Computed values

formula; symmetry; case; theory; remark; min. optical phonon freq. at Γ (imag. as negative) [1/cm]
monoclinic GaAl3S4Te2; Cm; -; PET-OMAD-S (machine-learned potential); -; 40.60
tetragonal AlTlIr4Mn2; P4/mmm; -; r²SCAN; not the ground state; 89.76
rhombohedral CsLi2AsI6; R-3; -; r²SCAN; -; 29.92
monoclinic Cu5SrTe6; C2/m; -; PET-MAD-S 1.6 (machine-learned potential); -; 17.20
SrCuS2; P4/mmm; -; SevenNet-0 (machine-learned potential); -; 67.41
cubic Co3CrS4; P-43m; -; PET-OMat-S (machine-learned potential); -; 121.4
triclinic AlTeF; P-1; -; PET-MAD-S 1.6+D3(BJ) (machine-learned potential); -; 80.48
rhombohedral Y2AsPO6; R3m; -; MACE-MPA-0+D3(BJ) (machine-learned potential); -; 49.05
full-Heusler AlFe2V; -; (001)-plane biaxial strain: -0.5%; r²SCAN; -; 257.0
rhombohedral Ru2Co7Y3; R-3m; -; MACE-MPA-0 (machine-learned potential); -; 63.37
orthorhombic Cu3CaO4; Cmmm; -; PBEsol; doubtful; 99.39
cubic GaHgIr2; Fm-3m; -; vdW-DF-cx; -; 112.3
CO2; Pa-3; at 1 GPa; SevenNet-l3i5+D3(BJ) (machine-learned potential); -; 65.88
orthorhombic La3CP; Cmcm; -; PBEsol; -; 45.84
SnNi3Au3In3; P3m1; -; SevenNet-l3i5 (machine-learned potential); -; 14.28
monoclinic HfCaSiO5; C2/c; -; MACE-MPA-0 (machine-learned potential); -; -48.84